First-principles data

When V8Ni(100) surface (space group I4/mmm) (8.7 Å film) is calculated with MACE-MPA-0 (machine-learned potential), the surface energy is 2.9 J m⁻². When IrAl3(0001) surface (space group P6_3/mmc) (11.6 Å film) is calculated with HSE06, the electronic density of states near the Fermi level (within about 0.2 eV) is 0.421 states/eV per atom. We ran optB88-vdW on a neutral Zn-on-Nb antisite defect (ZnNb) in NbZn2Ga (space group P4/mmm) (32-atom cell) and found that its electronic density of states near the Fermi level (within about 0.4 eV) is 0.278 states/eV per atom. We ran TM on a slab cut parallel to the (110) plane of TiNbO4 (about 7 Å thick ({100} on the underlying tetragonal axes), with S for the outermost O) and found that its electronic density of states near the Fermi level (within about 0.2 eV) is 0.417 states/eV per atom. We ran rVV10 on a neutral Ge vacancy (VGe) in Ta2Ge (space group I4/mcm) (24-atom cell, Ta-rich) and found that its E_f is 1.2 eV. When a neutral S vacancy (VS) (site 2 of 8) in BePbZn6S8 (space group Cm) (32-atom cell) is calculated with HSE06, the theoretical largest energy gap near the Fermi level is 1.842 eV and the theoretical energy gap between occupied and unoccupied states is 1.842 eV. We ran r²SCAN on a neutral Sc-on-Y antisite defect (ScY) (site 1 of 2) in Y2ScAlN4 (space group I-4) (40-atom cell) and found that its mean radial shift ⟨Δr⟩ of the defect's first neighbours (negative if inward) is -0.132 Å and its largest displacement of a host atom is 0.139 Å. We ran HISS on the (0001) surface of Cs2ThI6 (space group P-3m1) (13.7 Å film) and found that its theoretical Eg (direct) is 4.480 eV. We ran SOGGA on a neutral Cu interstitial in Ag2CuAl2 (space group R-3m) (35-atom cell) (remark: doubtful: the cells may differ in a second way, such as a distortion that only some of them made, so their differences needn't come from the stated change) and found that its electronic density of states near the Fermi level (within about 0.4 eV) is 0.275 states/eV per atom. When Hf-site Pb (PbHf) (3-fold site) in Sc2Hf3N4 (space group P-3m1) (1 in 12) is calculated with HSE06, the electronic density of states near the Fermi level (within about 0.4 eV) is 0.202 states/eV per atom. When P-site S (SP) (site 5 of 5) in In5GaP5As (space group Cm) (1 in 15) is calculated with MACE-MPA-0 (machine-learned potential), the ΔE_sub is -0.3 eV. When Ti2Pt2Pd(100) surface (space group P4/mbm) (7.3 Å film) is calculated with HISS+SOC (remark: doubtful: it includes the strain energy of another functional's geometry), the surface energy is 2.5 J m⁻². When SiSn(110) surface (space group P4_322) (8.5 Å film, hydrogen-capped) is calculated with PBEsol, the electron affinity (EA) is 3.7 eV. When Ca4LaSe5(110) surface (space group I4/mmm) (8.9 Å film) is calculated with vdW-DF, the theoretical band gap Eg is 0.0 eV. We ran PBEsol on C-site B (BC) (next to 2 Nb and 2 Si) in NbSi2C3 (space group Cm) (1 in 15) and found that its ΔE_sub is 0.6 eV. We ran PET-OMat-S (machine-learned potential) on Cu4C4N4SeS3 (space group R3m) and found that its Voigt–Reuss–Hill shear modulus is 17.90 GPa, its E_Hill is 47.61 GPa, its elastic constant C11 is 54.88 GPa, its elastic constant C12 is 26.61 GPa, its elastic constant C13 is 28.42 GPa and its elastic constant C33 is 202.8 GPa.